Simulation summary

At the PET-MAD-S 1.6 (machine-learned potential) level, K₄In₄Po₃Te (space group Cm, #8) shows a heat of formation of -0.77 eV per atom. According to PBEsol, NbTi₂Si₃C₆ (space group P3m1, #156) has a volume per atom of 11.8 A^3/atom. According to optB86b-vdW, NaHSe (space group P2₁/m, #11) (+2.25% shear strain between [001] and [010]) has a calculated electronic band gap of 2.46 eV. At the HSE06+D3 level, RuN₃O₃I (space group P6₃mc, #186) (on the lattice of RuN3O3Br) (remark: doubtful) shows a m_e* of 6.84 m0. According to GLLB-SC, PbBrCl (space group Cmmm, #65) has a m_e* of 0.38 m0. At the LDA level, MgNi₂Ga (space group Fm3̄m, #225) shows an electronic density of states near the Fermi level (within about 0.2 eV) of 0.553 states/eV per atom and a Fermi velocity averaged over the Fermi surface of 5.751 10⁵ m/s. According to PET-MAD-S 1.6 (machine-learned potential), MgMoIr2 (space group P4/mmm) (remark: without LO-TO splitting) has a top zone-centre optical mode of 318 1/cm. According to PBEsol, AgSe (space group I4/m, #87) has a volume per atom of 23.8 A^3/atom.